otherwise chlorine-terminated Si(001)-2×1 surface, reaction SiHCl(g) → SiHCl* (addition to dangling bonds; the Si atom bridges the two sites) at the two atoms of one dimer (bare Si and bare Si), in-plane supercell area of 2.36 nm² / r²SCAN+rVV10 (remark: this method missed its lab check on barriers; no saddle was found) / activation barrier (from the start of the path): 0.00 eV
reduced-density amorphous InGaZnO₄ (ρ = 5.53 g cm⁻³), O atom (of a hydroxyl; neighbours Ga at 1.90 Å (which has 4 O), Ga at 2.06 Å (5 O); H at 1.002 Å; 1.0 Å from the defect) at an O vacancy holding two H (charge +2; as one H on metal and a hydroxyl; the missing O was bonded to 1 Ga and 2 Zn; nearest metals Ga at 2.1 Å, Zn at 2.2 Å, Zn at 2.5 Å, Zn at 3.3 Å and Ga at 3.9 Å) / r²SCAN ΔSCF (remark: a learned potential made the glass; without the cell's charged background, about 0.2 eV higher per unit of positive charge) / O 1s core-level shift (CLS) from the mean O binding energy in the pristine film: 1.83 eV
hydroxylated α-Al2O3(0001), with 15.3 bridging OH per nm², reaction O-H* + AlMe2(OiPr) → O-AlMe2* + iPrOH (first ligand exchange), in-plane supercell area of 1.37 nm² / transition-state theory on r²SCAN+rVV10 (remark: this method missed its lab check on barriers; the products lie above the transition state) / log10 k for the surface reaction of the adsorbed reactant (k in s⁻¹, 100 °C): 5.9 / log10 k for the surface reaction of the adsorbed reactant (k in s⁻¹, 200 °C): 7.3 / log10 k for the surface reaction of the adsorbed reactant (k in s⁻¹, 300 °C): 8.3 / log10 k for the surface reaction of the adsorbed reactant (k in s⁻¹, 400 °C): 8.9
hydroxylated α-cristobalite SiO₂(101) with 4.9 single silanols per nm², reaction O-Ta(NMe2)4* + H → O-Ta(NMe2)3(NMeCH2)* + H2 (hydrogen abstraction by a radical; following O-H* + Ta(NMe2)5 → O-Ta(NMe2)4* + HNMe2; the grafted Ta is bonded to one O of the surface), A = 1.63 nm² per surface cell / HSE06-D3(BJ)//r²SCAN+rVV10 (remark: not checked against measurements) / activation barrier relative to the adsorbed state: 0.03 eV / ΔE‡ measured from the infinitely separated reactants: 0.09 eV / activation energy of the reverse reaction starting from the adsorbed products: 0.77 eV / overall energy barrier including desorption (largest rise from any state to a later one): 0.09 eV
hydrogen transfer from adsorbed H₂O to the N-terminated ε-TaN(10-11) surface to form adsorbed OH / harmonic transition-state theory on RPBE//rev-vdW-DF2 / base-10 logarithm of the forward reaction rate constant in s⁻¹ at 200 °C: 10.6 / base-10 logarithm of the forward reaction rate constant in s⁻¹ at 300 °C: 10.9 / base-10 logarithm of the forward reaction rate constant in s⁻¹ at 400 °C: 11.1 / log10 of the site-normalized backward rate constant in s⁻¹ at unit coverages, 300 °C: -3.2 / log10 of the fraction of gas-phase collisions with the surface that lead to reaction at 300 °C: 0.0
an adatom of In on free-standing monolayer 1T-SnS2 / dielectric-dependent range-separated hybrid r²SCAN (remark: depends on the cell's size; such values missed their lab check) / (0/−) defect level above the top of the valence band: 3.28 eV / (0/−) defect level below the bottom of the conduction band: 0.30 eV / vacuum-aligned ε(0/-1): -4.74 eV
Ni on Se's site in free-standing monolayer 2H-WSe2 / HSE06 hybrid DFT (remark: such sites, shapes and spins missed their lab check) / N_↑ − N_↓ (q = -1): 1 Bohr magnetons / nearest-neighbor Ni–W distance in charge state -1: 2.48 Å / QB(Ni) at q = -1: -0.05 e
amorphous In₂O₃, In atom (neighbours O at 2.11, 2.12, 2.12, 2.14 and 2.33 Å; nearest metal In at 3.19 Å; 3.94 Å from the defect) at an O vacancy holding one H (charge 0; as H on metal; the missing O was bonded to 3 In; nearest metals In at 2.1 Å, In at 2.5 Å, In at 2.5 Å, In at 3.3 Å and In at 3.6 Å) / LAK on r²SCAN geometries (remark: a learned potential made the glass; it may ionize in a larger cell; this form is never the stable one in HSE06) / spin-up minus spin-down s-electron count in the atomic PAW sphere: 0.000 electrons / atomic p spin population (PAW sphere): 0.001 electrons / d-orbital spin population in the atom's PAW sphere: 0.005 electrons